fluorite-type HgF₂(100)/cubic SrS(100) heterojunction by r2SCAN+rVV10 with HSE06 band edges => valence offset (film less substrate) -1.67 eV, conduction offset (film less substrate) -2.61 eV
amorphous Ta0.7Sc0.3O2.2 on 4H-SiC by r2SCAN (remark: a learned potential made the glass) => insulator density 6.110 g/cm³, insulator's optical permittivity 3.789
LaSn3 on InGaAs2(001) by r2SCAN => interface energy -0.15 J/m²
film of amorphous Ga₀.₈Zn₀.₂O₁.₄ on GaN by r2SCAN with hybrid band edges (remark: a learned potential made the glass; this method failed a lab check: barrier for electrons) => electron barrier 0.16 eV
orthorhombic PtGe₂(110)/half-Heusler LiAlSi(110) by r2SCAN+rVV10 with HSE06 band edges (remark: this method failed a lab check: a barrier's change between two metals on one substrate) => electron barrier 0.22 eV, hole barrier 0.25 eV
crystalline MoAlN₂/amorphous HfSiO₄, interfacial oxygen 4.5 nm⁻² by r2SCAN (remark: a learned potential made the glass) => work function of the parted electrode 5.482 eV
cubic Sr₃SnO(110)/cubic LaAlO₃(110) by r2SCAN+rVV10 with HSE06 band edges (remark: this method failed a lab check: a barrier's change between two metals on one substrate) => electron barrier 0.51 eV, hole barrier 4.36 eV
Hf₂Si on a diamond(111) substrate by r2SCAN => interface energy 1.87 J/m²
Nb₃Au₂ on a GaAs(110) substrate by r2SCAN with HSE06 band edges (remark: this method failed its lab check) => electron barrier 0.66 eV, hole barrier 0.57 eV
Ca on Cd2SeTe(001) by r2SCAN => interface energy -4.65 J/m²
crystalline IrNb/amorphous HfO₂ by r2SCAN with HSE06 band edges (remark: a learned potential made the glass; doubtful) => hole barrier 3.819 eV
film of CsCl-type HoHg(100) on cubic LaN(100) by r2SCAN+rVV10 (remark: this method failed a lab check: work of separation) => work of separation 2.50 J/m²